Calculated properties

Fe$_9$O$_{10}$ (space group P-1) was studied in r2SCAN+U, where its magnetic moment equals 0.1 Bohr magnetons per atom. YbAuSi (space group P6$_3$/mmc) was studied in DFT-r2SCAN, where its magnetic moment equals 0.2 Bohr magnetons per atom. Within DFT-r2SCAN, Ba$_2$Cu$_5$P$_7$ (space group P-4m2) is found to have a ρ$_{calc}$ of 5.06 g/cm³, a formation energy ΔE$_{cp}$ relative to the most competing phases of 56 meV/atom, an E$_{coh}$ per atom of 3.88 eV per atom and an electronic density of states at the Fermi level N(E$_F$) of 0.37 per eV per atom. Within DFT-PBE, Sr$_2$InSbO$_6$ (space group P2$_1$/c) is found to have a magnetic moment of 0.0 Bohr magnetons per atom.